Computed values

Formula  Symmetry  Case  Theory  Ir isomer shift relative to Ir metal [mm/s]
tetragonal Y2Co3IrP4  P-4m2  Mössbauer signal from 193Ir nuclei  r2SCAN meta-GGA  -0.31
SrIrSi  Cmce  193Ir Mössbauer spectrum  r2SCAN meta-GGA  0.88
tetragonal Mg2IrPt  P4/mmm  Mössbauer signal from 193Ir nuclei  r2SCAN meta-GGA  -0.35
trigonal PdIrVO6  P-31c  Mössbauer signal from 193Ir nuclei  r2SCAN meta-GGA  -0.85
tetragonal Ba2IrAu3Sn4  P-4m2  Mössbauer signal from 193Ir nuclei  r2SCAN meta-GGA  -0.45
tetragonal Ir2VGa  P4/mmm  Mössbauer signal from 193Ir nuclei  r2SCAN meta-GGA  0.40
monoclinic Sr6AlIr2O12  C2/m  Mössbauer signal from 193Ir nuclei  r2SCAN meta-GGA  -0.61
hexagonal Sr5Ir3O12  P-62m  Mössbauer signal from 193Ir nuclei  r2SCAN meta-GGA  -0.19
orthorhombic La2IrSn  Cmcm  Mössbauer signal from 193Ir nuclei  r2SCAN meta-GGA  2.87
AgIrO4  P-1  193Ir Mössbauer spectrum  r2SCAN meta-GGA  0.78
PtIrO4  P2/m  193Ir Mössbauer spectrum  r2SCAN meta-GGA  -0.88
monoclinic Nd5Ir2  C2/c  Mössbauer signal from 193Ir nuclei  r2SCAN meta-GGA  2.59